Simulation summary

Within optB88-vdW//rev-vdW-DF2, C* on Si/Ti-terminated Ti₅Si₃(0001) (remark: the same calculation in rev-vdW-DF2 missed its lab check; the program warned about an electronic state) is found to have a ΔE_form (ref. CH₄(g) and H₂(g)) of 0.84 eV.
CH3NC(CH3)(O)NCH3 adsorbed on Ru(10-11) was studied in optB88-vdW//rev-vdW-DF2 (remark: the same calculation in rev-vdW-DF2 missed its lab check), where its ΔE_form (ref. CH₄(g), NH₃(g), H₂O(g), H₂(g)) equals 2.41 eV.
Within rev-vdW-DF2, surface-bound CH₃CHCH₃ on aluminum-terminated Al₃Ti(110) (remark: this method missed its lab check) is found to have a ΔE_form (ref. CH₄(g) and H₂(g)) of 1.76 eV.
RuI adsorbed on Al-terminated RuAl(100) was studied in rev-vdW-DF2 (remark: this method missed its lab check), where its formation energy E_f with respect to solid ruthenium and gaseous HI and H₂ equals -0.80 eV.
H_i near the a-Al₂O₃/a-SiO₂ interface (1.5 Å into the amorphous SiO2 from interface 2, bonded to 1 O at charge +1, bonded to 1 Al at charge -1, Fermi level at the VBM of amorphous Al2O3, against H2 molecules) was studied in HSE (remark: one site in one model; the H stays a proton, with its electrons on the stack's own atoms; not checked against measurements), where its ΔE_f, charge state 0 equals 1.96 eV.
interstitial H near the interface of amorphous HfO2 on amorphous In2O3 (6.8 Å into the amorphous In2O3 from interface 2, bonded to 1 O at charge +1, bonded to 2 In at charge -1, Fermi level at the VBM of amorphous In2O3, against H2 molecules) was studied in r²SCAN (remark: one site in one model; not checked against measurements), where its ΔE_f, charge state +1 equals -2.66 eV.
MeCp adsorbed on Pt(111) was studied in r2SCAN+rVV10//rev-vdW-DF2 (remark: the same calculation in rev-vdW-DF2 missed its lab check), where its ΔE_form (ref. CH₄(g) and H₂(g)) equals 4.74 eV.
CHCHCH adsorbed on Si-terminated NiSi2(111) was studied in optB88-vdW//rev-vdW-DF2 (remark: the same calculation in rev-vdW-DF2 missed its lab check), where its ΔE_form (ref. CH₄(g) and H₂(g)) equals 3.26 eV.
Within rev-vdW-DF2, Ir(CH₂CHCH₂)₂(CH₂CCH₂) on Ir(211) (remark: this method missed its lab check) is found to have a formation energy E_f with respect to solid iridium and gaseous CH₄ and H₂ of 5.15 eV.
Ta(N(CH3)2)4(NH2) adsorbed on N-terminated ε-TaN(10-11) was studied in optB88-vdW//rev-vdW-DF2 (remark: the same calculation in rev-vdW-DF2 missed its lab check; some starts fell apart, so it may be short-lived), where its formation energy taking Ta(s), CH₄(g), NH₃(g) and H₂(g) as the reference states equals 2.10 eV.
surface-bound SiCl₂SiCl₃ on PtSi (011) in the b < a < c axis setting, Si-terminated was studied in RPBE//rev-vdW-DF2 (remark: the same calculation in rev-vdW-DF2 missed its lab check), where its formation energy w.r.t. HCl(g) + SiH₄(g) + H₂(g) equals -3.69 eV.
Within optB88-vdW//rev-vdW-DF2, CH₂C(CH)N adsorbate on the aluminum-terminated (001) face of θ-CuAl₂ (remark: the same calculation in rev-vdW-DF2 missed its lab check; the surface itself rearranges) is found to have a formation energy w.r.t. CH₄(g) + NH₃(g) + H₂(g) of 2.60 eV.
Within RPBE//rev-vdW-DF2, CH2NH2 adsorbed on Si-terminated TaSi2(10-12) (remark: the same calculation in rev-vdW-DF2 missed its lab check) is found to have a formation energy w.r.t. CH₄(g) + NH₃(g) + H₂(g) of 0.95 eV.
a N₂_i molecule in a-In-Ga-Zn-O at an In:Ga:Zn atomic ratio of 1:2:1 (mean over sites beside voids, Fermi level at the conduction band minimum, against N2 gas) was studied in DD-PBE0 (remark: a learned potential made the glass; not checked against measurements; without dispersion), where its ΔE_f (charge 0) equals 1.03 eV.
fluorine interstitial defect in a-In-Ga-O, In/Ga = 1/2 (at a site where it rests at charge -1 as a fluoride ion, with F bonded to Ga at 1.99 Å, In at 2.17 Å, In at 2.26 Å, Fermi level at the conduction band minimum, against ½F2) was studied in HSE06 (relaxed in HSE06) (remark: a learned potential made the glass; not checked against measurements; one site in one model), where its ΔE_f (charge -1) equals -3.01 eV.
Within optB88-vdW//rev-vdW-DF2, the ring species cyclo[CH₂CH₂CH₂CHCH₂CH₂CHCH] adsorbed on Si-terminated IrSi(011), axes ordered b < a < c (remark: the same calculation in rev-vdW-DF2 missed its lab check) is found to have a ΔE_form (ref. CH₄(g) and H₂(g)) of 5.57 eV.